{"formula": "Cu2ZnSnSe4", "sg": "I-42m, No. 121", "xc": "r²SCAN", "formation energy [eV/atom]": -0.5, "experimental value": "Cu2ZnSnSe4 (I-4): formation enthalpy -391.91 kJ/mol, or -0.50773 eV/atom (298 K, calorimetry from elements)"}
{"formula": "Sr3InO", "sg": "Pm-3m, No. 221", "xc": "PBEsol", "Poisson's ratio (Hill average)": 0.314}
{"formula": "ZrSSe", "sg": "P2_1/m, No. 11", "xc": "HSE06+D3", "volume [Å³/atom]": 25}
{"formula": "Pb6HgS6Se", "sg": "R3m, No. 160", "xc": "r2SCAN+rVV10", "volume [Å³/atom]": 33}